With optPBE-vdW, we obtain for a H_i (q = 0) center in orthorhombic Hf4BN2 [Cmcm] (simulation box of 42 atoms) (remark: doubtful: the average over energy may be far from the value at the Fermi level itself, and can even change the other way) a DOS within ~0.4 eV of E_F of 0.345 states/eV per atom.
Calculations on an Y_Sc center (next to 12 Al, 1 Hf and 3 Sc) in rhombohedral Sc3HfAl8 intermetallic [R3m] (substitution level 1/12) with v2-sregTM yield a DOS within ~0.4 eV of E_F of 0.482 states/eV per atom.
Calculations on a Lu_Y center in tetragonal yttrium disilicide (substitution level 1/10) with N12 yield a DOS within ~0.4 eV of E_F of 0.439 states/eV per atom.
Calculations on monoclinic V5Al intermetallic [C2/m] with vdW-DF3-opt1 yield a DOS within ~0.4 eV of E_F of 1.106 states/eV per atom.